Simulation summary

amorphous SiO2 with 4.1 OH/nm², reaction [C2H2N3]* + Ru(tmm)(CO)3 → [C2H2N3]Ru(tmm)(CO)2* + CO (Ru(tmm)(CO)3 = tricarbonyl(trimethylenemethane)ruthenium) at a full inhibitor layer of 1,2,4-triazole (bound by triazole + OH* → C2H2N3* + H2O; 3.4 per nm²), 1.45 nm² supercell | HSE06-D3(BJ)//r²SCAN+rVV10 (remark: not checked against measurements; an unconfirmed saddle; one patch of a glass that a learned potential made; the slab has a lower form) | transition-state energy relative to the separated reactants 1.32 eV | transition-state energy relative to the adsorbed state 1.93 eV